Calculations on orthorhombic GaFe₂Mn (space group Immm) with HISS yield a density of states within about 0.2 eV of the Fermi level of 0.247 states/eV per atom, a spin polarisation near the Fermi level of -8.26 % and a largest spin moment on one atom of 3.736 μB.

With HISS, we obtain for an atomically thin sheet of trigonal Ti₂HfTe₆ (space group P3̄1m) (1-layer) (remark: doubtful) a density of states within about 0.2 eV of the Fermi level of 0.225 states/eV per atom.

With DFT (PBEsol), we obtain for a (110)-oriented full-Heusler SnCo₂Ti surface (d_slab = 6.4 Å) a density of states within about 0.2 eV of the Fermi level of 0.660 states/eV per atom and a largest spin moment on one atom of 0.319 μB.

With DFT (PBEsol), we obtain for a (001)-oriented orthorhombic Ni₂TiHf₂ surface (space group Immm) (d_slab = 12.6 Å) a density of states within about 0.2 eV of the Fermi level of 1.283 states/eV per atom.

With HSE06 hybrid DFT, we obtain for a (0001)-oriented rhombohedral Zn₆Ti surface (space group R3̄m) (d_slab = 13.8 Å) a density of states within about 0.2 eV of the Fermi level of 0.383 states/eV per atom.

With DFT (PBEsol), we obtain for a (112̄0)-oriented rhombohedral AlHf₂N surface (space group R3̄m) (d_slab = 9.5 Å) a density of states within about 0.2 eV of the Fermi level of 0.414 states/eV per atom.

Calculations on a (001) thin film of Bi₂Pd₅Sr (≈12-Å-thick layer with the outermost Bi substituted by Sb, indices in the ordered crystal's lattice basis) with r2SCAN meta-GGA yield a density of states within about 0.2 eV of the Fermi level of 0.649 states/eV per atom.

With HSE06 hybrid DFT, we obtain for a (001) film of WPd4 (about 8 Å thick, with Ni for the outermost Pd) a density of states within about 0.2 eV of the Fermi level of 0.550 states/eV per atom.

With vdW-DF3-opt1, we obtain for a (110)-oriented tetragonal Al₂YLa surface (space group P4/mmm) (d_slab = 10.3 Å) a density of states within about 0.2 eV of the Fermi level of 0.668 states/eV per atom.

With DFT (PBEsol), we obtain for a (001)-oriented orthorhombic MoUC₂ surface (space group Pnma) (d_slab = 16.5 Å) a density of states within about 0.2 eV of the Fermi level of 0.991 states/eV per atom.

Calculations on a (112̄0) thin film of ZnCuPt₂Sc₄ (parent-cubic {110} orientation, thickness of about 9 Å, with replacement of the outermost copper by nickel) with WC yield a density of states within about 0.2 eV of the Fermi level of 0.798 states/eV per atom.

With HSE06 hybrid DFT, we obtain for a (112̄0)-oriented trigonal NiFe₂Mn surface (space group P3m1) (d_slab = 6.1 Å) a density of states within about 0.2 eV of the Fermi level of 0.277 states/eV per atom, a spin polarisation near the Fermi level of -12.26 % and a largest spin moment on one atom of 4.336 μB.